First-principles data

Si: silicon with 2 B added and 3 Si removed, structure 62dae7
functional: PBEsol
energy relative to the initial configuration: 0.09 eV